Relaxed structures from a DFT study of an NbOI2-type monolayer of NbOClI (Cl above, I below)

They can include metastable forms, forms that only their symmetry keeps from distorting, and reference structures, such as a clean host or a free molecule. Many lattices were held, and may come from another functional.

A free-standing sheet (2 Cl, 2 I, 2 Nb and 2 O atoms), relaxed in r2SCAN+rVV10 with the lattice free:
8
Lattice="3.8767 0 0 0 7.1493 0 0 0 19" pbc="T T F"
I 0.037 0 7.382
I 3.869 3.575 7.704
Nb 0.142 1.516 9.679
O 1.972 1.557 9.677
Nb 0.142 5.633 9.679
O 1.972 5.592 9.677
Cl 0 3.575 11.24
Cl 0.012 0 11.62

A free-standing sheet (2 Cl, 2 I, 2 Nb and 2 O atoms), relaxed in r2SCAN+rVV10:
8
Lattice="3.8767 0 0 0 7.1493 0 0 0 19" pbc="T T F"
I 0.049 0 7.381
I 0.049 3.575 7.699
Nb 0.049 1.516 9.679
O 1.988 1.555 9.674
Nb 0.049 5.634 9.679
O 1.988 5.594 9.674
Cl 0.049 3.575 11.242
Cl 0.049 0 11.622

A free-standing sheet (2 Cl, 2 I, 2 Nb and 2 O atoms), relaxed in r2SCAN+rVV10:
8
Lattice="3.8767 0 0 0 7.1493 0 0 0 19" pbc="T T F"
I 0.037 0 7.414
I 3.869 3.574 7.736
Nb 0.142 1.516 9.711
O 1.972 1.558 9.71
Nb 0.142 5.633 9.711
O 1.972 5.592 9.709
Cl 0.001 3.575 11.272
Cl 0.012 0 11.652

A free-standing sheet (2 Cl, 2 I, 2 Nb and 2 O atoms), relaxed in r2SCAN+rVV10:
8
Lattice="3.8767 0 0 0 7.1493 0 0 0 19" pbc="T T F"
I 0.049 0 7.379
I 0.049 3.575 7.704
O 1.983 1.544 9.677
Nb 3.819 1.513 9.678
Nb 0.157 5.636 9.678
O 1.992 5.605 9.677
Cl 0.049 3.575 11.235
Cl 0.049 0 11.623

A free-standing sheet (2 Cl, 2 I, 2 Nb and 2 O atoms), relaxed in r2SCAN+rVV10 with the lattice free:
8
Lattice="3.8467 0 0 0 7.1556 0 0 0 19" pbc="T T F"
I 0.049 0 7.381
I 0.049 3.578 7.698
Nb 0.049 1.516 9.679
O 1.972 1.563 9.674
Nb 0.049 5.64 9.679
O 1.972 5.593 9.674
Cl 0.049 3.578 11.243
Cl 0.049 0 11.623

A free-standing sheet (2 Cl, 2 I, 2 Nb and 2 O atoms), relaxed in r2SCAN+rVV10 with the lattice free:
8
Lattice="3.8748 0.0279 0 0.0511 7.1492 0 0 0 19" pbc="T T F"
I 0.049 0 7.379
I 0.075 3.575 7.704
Nb 3.824 1.542 9.678
O 1.99 1.561 9.677
Nb 0.201 5.636 9.678
O 2.034 5.617 9.677
Cl 0.075 3.575 11.235
Cl 0.049 0 11.623

A free-standing sheet (2 Cl, 2 I, 2 Nb and 2 O atoms), relaxed in r2SCAN+rVV10 while held at one point of the path of reversal:
8
Lattice="3.8767 0 0 0 7.1493 0 0 0 19" pbc="T T F"
I 0.05 0 7.411
I 0.049 3.575 7.736
O 1.984 1.545 9.708
Nb 3.819 1.513 9.71
Nb 0.156 5.636 9.71
O 1.992 5.605 9.709
Cl 0.049 3.575 11.267
Cl 0.049 0 11.655

A free-standing sheet (4 Cl, 4 I, 4 Nb and 4 O atoms), relaxed in r2SCAN+rVV10:
16
Lattice="3.8767 0 0 0 14.2986 0 0 0 19" pbc="T T F"
I 0.01 0 7.381
I 0.089 7.149 7.381
I 0.049 3.575 7.702
I 0.049 10.724 7.702
Nb 3.786 1.516 9.678
O 1.953 1.557 9.677
Nb 0.189 5.634 9.678
O 2.022 5.592 9.677
Nb 0.189 8.665 9.678
O 2.022 8.706 9.677
O 1.953 12.741 9.677
Nb 3.786 12.783 9.678
Cl 0.049 3.575 11.239
Cl 0.049 10.724 11.239
Cl 0.035 0 11.619
Cl 0.063 7.149 11.619

A free-standing sheet (4 Cl, 4 I, 4 Nb and 4 O atoms), relaxed in r2SCAN+rVV10:
16
Lattice="3.8767 0 0 0 14.2986 0 0 0 19" pbc="T T F"
I 0.037 0 7.381
I 0.037 7.149 7.381
I 3.869 3.575 7.703
I 3.869 10.724 7.703
Nb 0.142 1.516 9.678
O 1.973 1.558 9.677
Nb 0.142 5.634 9.678
O 1.973 5.591 9.677
Nb 0.142 8.665 9.678
O 1.973 8.707 9.677
O 1.973 12.741 9.677
Nb 0.142 12.783 9.678
Cl 0.001 3.575 11.239
Cl 0.001 10.724 11.239
Cl 0.012 0 11.618
Cl 0.012 7.149 11.618

A free-standing sheet (2 Cl, 2 I, 2 Nb and 2 O atoms), relaxed in r2SCAN with the lattice free:
8
Lattice="3.8947 0 0 0 7.1823 0 0 0 19" pbc="T T F"
I 0.035 0 7.358
I 3.881 3.591 7.682
Nb 0.157 1.522 9.653
O 1.976 1.561 9.653
O 1.976 5.621 9.653
Nb 0.157 5.661 9.653
Cl 3.89 3.591 11.208
Cl 0.008 0 11.59

A free-standing sheet (2 Cl, 2 I, 2 Nb and 2 O atoms), relaxed in r2SCAN:
8
Lattice="3.8947 0 0 0 7.1823 0 0 0 19" pbc="T T F"
I 0.05 0 7.384
I 0.05 3.591 7.703
Nb 0.05 1.522 9.68
O 1.997 1.558 9.677
O 1.997 5.624 9.677
Nb 0.05 5.661 9.68
Cl 0.05 3.591 11.238
Cl 0.05 0 11.621

A free-standing sheet (2 Cl, 2 I, 2 Nb and 2 O atoms), relaxed in r2SCAN:
8
Lattice="3.8947 0 0 0 7.1823 0 0 0 19" pbc="T T F"
I 0.035 0 7.416
I 3.881 3.591 7.74
Nb 0.157 1.522 9.712
O 1.976 1.561 9.713
O 1.976 5.621 9.712
Nb 0.157 5.661 9.712
Cl 3.89 3.591 11.267
Cl 0.008 0 11.649

A free-standing sheet (2 Cl, 2 I, 2 Nb and 2 O atoms), relaxed in r2SCAN:
8
Lattice="3.8947 0 0 0 7.1823 0 0 0 19" pbc="T T F"
I 0.05 0 7.381
I 0.05 3.591 7.709
O 1.996 1.544 9.68
Nb 3.82 1.519 9.679
O 1.998 5.638 9.68
Nb 0.174 5.663 9.679
Cl 0.05 3.591 11.229
Cl 0.05 0 11.621

A free-standing sheet (2 Cl, 2 I, 2 Nb and 2 O atoms), relaxed in r2SCAN with the lattice free:
8
Lattice="3.8529 0 0 0 7.1911 0 0 0 19" pbc="T T F"
I 0.049 0 7.383
I 0.049 3.596 7.701
Nb 0.049 1.522 9.68
O 1.975 1.567 9.677
O 1.975 5.624 9.677
Nb 0.049 5.669 9.68
Cl 0.049 3.596 11.239
Cl 0.049 0 11.622

A free-standing sheet (2 Cl, 2 I, 2 Nb and 2 O atoms), relaxed in r2SCAN with the lattice free:
8
Lattice="3.892 0.0309 0 0.0567 7.1819 0 0 0 19" pbc="T T F"
I 0.05 0 7.381
I 0.078 3.591 7.709
Nb 3.826 1.55 9.679
O 2.004 1.564 9.68
O 2.044 5.65 9.68
Nb 0.222 5.664 9.679
Cl 0.078 3.591 11.229
Cl 0.05 0 11.622

A free-standing sheet (2 Cl, 2 I, 2 Nb and 2 O atoms), relaxed in r2SCAN while held at one point of the path of reversal:
8
Lattice="3.8947 0 0 0 7.1823 0 0 0 19" pbc="T T F"
I 0.05 0 7.413
I 0.049 3.591 7.74
O 1.997 1.544 9.711
Nb 3.82 1.519 9.711
O 1.998 5.638 9.711
Nb 0.174 5.663 9.711
Cl 0.05 3.591 11.261
Cl 0.05 0 11.653

A free-standing sheet (4 Cl, 4 I, 4 Nb and 4 O atoms), relaxed in r2SCAN:
16
Lattice="3.8947 0 0 0 14.3646 0 0 0 19" pbc="T T F"
I 0.007 0 7.384
I 0.092 7.182 7.384
I 0.05 3.591 7.707
I 0.05 10.773 7.707
Nb 3.784 1.522 9.679
O 1.963 1.561 9.68
O 2.031 5.622 9.68
Nb 0.21 5.661 9.679
Nb 0.21 8.704 9.679
O 2.031 8.743 9.68
O 1.963 12.804 9.68
Nb 3.784 12.843 9.679
Cl 0.05 3.591 11.234
Cl 0.05 10.773 11.234
Cl 0.035 0 11.617
Cl 0.064 7.182 11.617

A free-standing sheet (4 Cl, 4 I, 4 Nb and 4 O atoms), relaxed in r2SCAN:
16
Lattice="3.8947 0 0 0 14.3646 0 0 0 19" pbc="T T F"
I 0.035 0 7.384
I 0.035 7.182 7.384
I 3.881 3.591 7.708
I 3.881 10.773 7.708
Nb 0.157 1.522 9.679
O 1.976 1.562 9.679
O 1.976 5.621 9.679
Nb 0.157 5.66 9.679
Nb 0.157 8.704 9.679
O 1.976 8.744 9.679
Nb 0.157 12.843 9.679
O 1.976 12.803 9.679
Cl 3.89 3.591 11.234
Cl 3.89 10.773 11.234
Cl 0.008 0 11.616
Cl 0.008 7.182 11.616

A free-standing sheet (2 Cl, 2 I, 2 Nb and 2 O atoms), relaxed in PBEsol with the lattice free:
8
Lattice="3.862 0 0 0 7.1097 0 0 0 19" pbc="T T F"
I 0.037 0 7.38
I 0.001 3.555 7.694
O 1.971 1.558 9.644
O 1.971 5.551 9.644
Nb 0.124 1.513 9.655
Nb 0.124 5.596 9.655
Cl 0.008 3.555 11.201
Cl 0.019 0 11.577

A free-standing sheet (2 Cl, 2 I, 2 Nb and 2 O atoms), relaxed in PBEsol:
8
Lattice="3.862 0 0 0 7.1097 0 0 0 19" pbc="T T F"
I 0.049 0 7.401
I 0.049 3.555 7.713
Nb 0.049 1.513 9.676
O 1.98 1.557 9.664
Nb 0.049 5.597 9.676
O 1.98 5.553 9.664
Cl 0.049 3.555 11.225
Cl 0.049 0 11.601

A free-standing sheet (2 Cl, 2 I, 2 Nb and 2 O atoms), relaxed in PBEsol:
8
Lattice="3.862 0 0 0 7.1097 0 0 0 19" pbc="T T F"
I 0.038 0 7.434
I 0.001 3.555 7.749
Nb 0.123 1.513 9.709
O 1.971 1.558 9.698
Nb 0.124 5.596 9.709
O 1.971 5.551 9.698
Cl 0.008 3.555 11.255
Cl 0.019 0 11.631

A free-standing sheet (2 Cl, 2 I, 2 Nb and 2 O atoms), relaxed in PBEsol:
8
Lattice="3.862 0 0 0 7.1097 0 0 0 19" pbc="T T F"
I 0.049 0 7.4
I 0.049 3.555 7.717
O 1.971 1.548 9.666
Nb 3.824 1.512 9.676
Nb 0.137 5.598 9.676
O 1.989 5.562 9.666
Cl 0.049 3.555 11.22
Cl 0.049 0 11.601

A free-standing sheet (2 Cl, 2 I, 2 Nb and 2 O atoms), relaxed in PBEsol with the lattice free:
8
Lattice="3.843 0 0 0 7.114 0 0 0 19" pbc="T T F"
I 0.049 0 7.401
I 0.049 3.557 7.712
Nb 0.049 1.513 9.677
O 1.97 1.562 9.664
Nb 0.049 5.601 9.677
O 1.97 5.551 9.664
Cl 0.049 3.557 11.226
Cl 0.049 0 11.602

A free-standing sheet (2 Cl, 2 I, 2 Nb and 2 O atoms), relaxed in PBEsol with the lattice free:
8
Lattice="3.8613 0.0211 0 0.0383 7.1098 0 0 0 19" pbc="T T F"
I 0.049 0 7.4
I 0.068 3.555 7.717
Nb 3.826 1.533 9.676
O 1.977 1.56 9.666
Nb 0.171 5.599 9.676
O 2.021 5.571 9.666
Cl 0.068 3.555 11.219
Cl 0.049 0 11.601

A free-standing sheet (2 Cl, 2 I, 2 Nb and 2 O atoms), relaxed in PBEsol while held at one point of the path of reversal:
8
Lattice="3.862 0 0 0 7.1097 0 0 0 19" pbc="T T F"
I 0.049 0 7.432
I 0.049 3.555 7.749
O 1.972 1.548 9.698
Nb 3.824 1.512 9.708
Nb 0.136 5.598 9.709
O 1.989 5.561 9.698
Cl 0.049 3.555 11.252
Cl 0.049 0 11.633

A free-standing sheet (4 Cl, 4 I, 4 Nb and 4 O atoms), relaxed in PBEsol:
16
Lattice="3.862 0 0 0 14.2194 0 0 0 19" pbc="T T F"
I 0.02 0 7.401
I 0.078 7.11 7.401
I 0.049 3.555 7.715
I 0.049 10.665 7.715
Nb 3.798 1.513 9.676
O 1.949 1.557 9.666
Nb 0.162 5.597 9.676
O 2.011 5.552 9.666
Nb 0.162 8.623 9.676
O 2.011 8.667 9.666
O 1.949 12.662 9.666
Nb 3.798 12.706 9.676
Cl 0.049 3.555 11.222
Cl 0.049 10.665 11.222
Cl 0.038 0 11.599
Cl 0.061 7.11 11.599

A free-standing sheet (4 Cl, 4 I, 4 Nb and 4 O atoms), relaxed in PBEsol:
16
Lattice="3.862 0 0 0 14.2194 0 0 0 19" pbc="T T F"
I 0.038 0 7.401
I 0.038 7.11 7.401
I 0.001 3.555 7.715
I 0.001 10.665 7.715
Nb 0.123 1.513 9.676
O 1.971 1.559 9.666
Nb 0.123 5.596 9.676
O 1.971 5.551 9.666
Nb 0.123 8.623 9.676
O 1.971 8.668 9.666
Nb 0.123 12.706 9.676
O 1.971 12.661 9.666
Cl 0.008 3.555 11.223
Cl 0.008 10.665 11.223
Cl 0.019 0 11.598
Cl 0.019 7.11 11.598

A free-standing sheet (2 Cl, 2 I, 2 Nb and 2 O atoms), relaxed in LDA:
8
Lattice="3.8216 0 0 0 7.0532 0 0 0 19" pbc="T T F"
I 0.049 0 7.411
I 0.049 3.527 7.718
Nb 0.049 1.503 9.676
O 1.959 1.555 9.657
O 1.959 5.498 9.657
Nb 0.048 5.55 9.676
Cl 0.049 3.527 11.214
Cl 0.049 0 11.589

A free-standing sheet (2 Cl, 2 I, 2 Nb and 2 O atoms), relaxed in LDA with the lattice free:
8
Lattice="3.8215 0.0004 0 0.0001 7.0529 0 0 0 19" pbc="T T F"
I 0.049 0 7.411
I 0.049 3.526 7.718
Nb 0.048 1.503 9.676
O 1.959 1.556 9.658
O 1.96 5.498 9.658
Nb 0.049 5.55 9.676
Cl 0.049 3.526 11.214
Cl 0.049 0 11.589

A free-standing sheet (4 Cl, 4 I, 4 Nb and 4 O atoms), loosely relaxed in r2SCAN+rVV10:
16
Lattice="3.8767 0 0 0 14.2986 0 0 0 19" pbc="T T F"
I 0.064 7.055 7.386
I 0.028 14.205 7.386
I 0.095 3.481 7.709
I 0.04 10.63 7.71
Nb 3.808 1.421 9.684
O 1.978 1.467 9.682
O 2.008 5.509 9.683
Nb 3.843 5.541 9.685
Nb 0.161 8.568 9.686
O 1.997 8.601 9.683
O 1.959 12.653 9.683
Nb 3.792 12.69 9.683
Cl 0.09 3.481 11.243
Cl 0.037 10.629 11.243
Cl 0.065 7.054 11.629
Cl 0.051 14.206 11.624

A free-standing sheet (2 Cl, 2 I, 2 Nb and 2 O atoms), loosely relaxed in r2SCAN+rVV10:
8
Lattice="3.8767 0 0 0 7.1493 0 0 0 19" pbc="T T F"
I 0.202 7.146 7.385
I 0.202 3.572 7.71
Nb 0.307 1.51 9.684
O 2.145 1.541 9.682
Nb 0.097 5.633 9.684
O 2.136 5.603 9.682
Cl 0.201 3.571 11.241
Cl 0.202 7.146 11.628
